Simulation summary

## zinc-blende GaAs (F-43m), Na on Ga's site, charge -2, atom: As with 3 Ga at 2.39 Å and 1 Na at 2.60 Å, 2.6 Å from the defect
HSE06 ΔSCF on r²SCAN geometries results
remark: such values missed their lab check; one k-point can split like atoms by about 0.3 eV
core-level As 3d binding-energy shift (relative to the perfect crystal): -1.24 eV

## CuAu-type In₀.₅Ga₀.₅As, H interstitial adjacent to a missing As atom, In and Ga in alternate (001) planes (the real alloy is mostly random), charge 0, atom: As with 2 Ga at 2.41 to 2.49 Å and 2 In at 2.65 to 2.66 Å, 4.0 Å from the defect
r²SCAN ΔSCF results
remark: such values missed their lab check; one k-point can split like atoms by about 0.3 eV
core-level As 3d binding-energy shift (relative to the perfect crystal): 0.22 eV
initial-state part of the As 3d shift (relative to the perfect crystal): 0.24 eV
final-state (screening) part of the As 3d shift (relative to the perfect crystal): -0.02 eV